Formula  Symmetry  Case  Theory  Remark  Result
GaAl5P6  P-4m2  Ge substituting for Al (site 3 of 3), 1 in 20  r²SCAN  -  lattice constant a 3.880 Å; lattice constant c 16.34 Å; mean distance from the doped site to its 4 nearest neighbours 2.395 Å; change in volume per atom -0.055 %
Hf₂N₂O₃Ti  Amm2, orthorhombic  -  GGA-PBEsol  -  volume 13.1 Å³/atom
C₂CuZr₄  Cmcm, orthorhombic  neutral B interstitial defect, 28-atom cell  HSE  -  density of states within about 0.4 eV of the Fermi level 0.422 states/eV per atom
Hg₂Te₇Zn₅  I4̄m2, tetragonal  neutral Te on the Zn site (site 2 of 3), 28-atom cell  r²SCAN  -  mean outward shift of the defect site's first shell of neighbours 0.303 Å; largest shift of a host atom 0.522 Å
TaMoSe2Te2  P3m1  As substituting for Te (site 1 of 4), 1 in 12  r2SCAN+rVV10  -  density of states within about 0.4 eV of the Fermi level 0.458 states/eV per atom; spin polarisation near the Fermi level -10.26 %
Y3GeC  Cmcm  -  GGA-PBEsol  -  volume 21.4 Å³/atom
chalcopyrite As₂CdSi  I4̄2d, tetragonal  Pb incorporated on the Cd sublattice, 1 in 8  r²SCAN  -  lattice constant a 5.998 Å; lattice constant c 10.88 Å; mean distance from the doped site to its 4 nearest neighbours 2.850 Å; change in volume per atom 2.162 %
AlGe₄La₂Zn₃  P4̄m2, tetragonal  -  MVS  doubtful  density of states within about 0.4 eV of the Fermi level 0.286 states/eV per atom